Computed values

methylated a-SiO<sub>2</sub> (SiOCH model, 2.8 Si-CH<sub>3</sub>/nm², 1.4 OH/nm²) after the reaction O-H* + MoO<sub>2</sub>Br<sub>2</sub> → O-MoO<sub>2</sub>Br* + HBr, reaction MoO2Br* + H2 → MoHOBr(OH)*, slab cell with a surface area of 1.45 nm²; ωB97M-V//r2SCAN+rVV10 (remark: not checked against measurements; one patch of a glass that a learned potential made; the slab may have a lower form); activation barrier (from the adsorbed state) 1.75 eV; transition-state energy (relative to the separated reactants) 1.68 eV; reaction energy (from the separated reactants to the adsorbed products) 0.39 eV
silicon (100)-(2×1) with a single chlorine on each dimer atom, etch step (*Si)2SiCl2 + HCl(g) → (*Si)SiCl3 + *SiH (HCl breaking the Si-Si back bond; once the site has reacted with 1 Cl2), A = 1.18 nm² per surface cell; r2SCAN+rVV10 (remark: this method missed its lab check on barriers; includes the strain of a crowded layer); activation barrier (from the adsorbed state) 1.56 eV; transition-state energy (relative to the separated reactants) 1.38 eV; reverse barrier 2.57 eV; overall barrier (largest rise from any state to a later one) 1.56 eV